Computed values

GFN1-xTB (tight binding) predicts that InGa3P3Sb (space group R3m) (+1% biaxial strain in the (0001) plane) has a volume of 25 Å³/atom.

GW (G0W0@r²SCAN) predicts that Si2CN4 (space group Aea2) has a calculated smallest direct gap of 6.858 eV.

r²SCAN+SOC gives Co2Mg6Ni3Rh (space group Immm, no. 71) a density of states within about 0.4 eV of the Fermi level of 0.644 states/eV per atom.

EAM (force field) gives fluorite-type PtAl2 (space group Fm-3m) a highest zone-centre vibration of the computed cell of 292.2 cm⁻¹.